DFT results

According to r²SCAN+rVV10 with PBEsol's Born charges and ε∞, the perovskite compound PbTiO3 ((110) film at +2% biaxial strain, space group P1, pseudocubic axes a ≤ b, single domain at 0 K and fixed strain) (remark: this method missed its lab check; the cell is polar, so this may be a frozen ferroelectric's response) has a mean static relative permittivity of 99.8, a static εr perpendicular to the film surface of 73.9, a static dielectric tensor component εaa of 86.0, a static κ along the b axis of 52.9 and a static dielectric constant along c of 160.
According to r2SCAN, (Sr, W)-codoped t-Hf0.5Zr0.5O2 (P42/nmc) with dopants on 6.25% and 6.25% of cation sites, respectively (stress-free, one quasi-random Hf14Zr14Sr2W2O64 cell) (remark: the same calculation in r2SCAN+rVV10 missed its lab check; the tetragonal cell is distorted, and is tetragonal only on average; functionals disagree widely) has a mean static dielectric constant at fixed strain of 67.8, a smallest principal static relative permittivity, strain-clamped of 21.0, an intermediate principal static dielectric constant at constant strain of 54.9 and a largest eigenvalue of the static dielectric tensor at fixed strain of 127.6.
According to PBEsol, a (111)-stacked superlattice of perovskite-structured BaTiO3 and BaSnO3 (3 and 1 cation planes in turn, stress-free, space group C2, pseudocubic axes a ≤ b ≤ c, single domain at 0 K and fixed strain) (remark: the same calculation in r2SCAN+rVV10 missed its lab check; a very soft mode makes the permittivity uncertain normal to the layers; functionals disagree on whether it's polar; the cell is polar, so this may be a frozen ferroelectric's response) has a mean static relative permittivity of 313, a zero-frequency relative permittivity along the layer normal of 123, a static dielectric tensor component εaa of 720, a static κ along the b axis of 111 and a static dielectric constant along c of 111.
According to PBEsol, rutile TiO2 with 1 Lu for Ti and 1 F for O in 16 formula units (lowest arrangement found, stress-free, space group Cm, the ideal rutile cell's axes a ≤ b, single domain at 0 K and fixed strain) (remark: the same calculation in r2SCAN+rVV10 missed its lab check; the rutile cell can't hold a distortion that may lower it; a very soft mode makes the permittivity uncertain along one axis; functionals disagree over twofold along one direction; the cell is polar, so this may be a frozen ferroelectric's response; undoped rutile TiO2 comes out much too soft) has a mean static relative permittivity of 1170, a static dielectric tensor component εaa of 446, a static κ along the b axis of 446 and a static dielectric constant along c of 2620.